First-principles data

Within HISS+SOC, the (010) surface of TiW2NbO8 in Cmmm (10.3 Å film) (remark: doubtful: it includes the strain energy of another functional's geometry) is found to have a surface energy γ of 1.34 J m-2.

Within AM05, Cd2Zn3S4Se (100) in I-4m2, #119 (slab thickness = 5.9 Å) (remark: doubtful: it includes the strain energy of another functional's geometry) is found to have a surface energy γ of 0.50 J m-2.

The (11-20) surface of Cd4ZnSe2Te3 in R3m (4.4 Å film) was studied in DFT (PBEsol), where its surface energy γ equals 0.24 J m-2.

A (11-20) slab of GeC (germanium carbide) in P-6m2, #187 (slab thickness = 6.4 Å) was studied in DFT (PBEsol), where its surface energy γ equals 1.91 J m-2.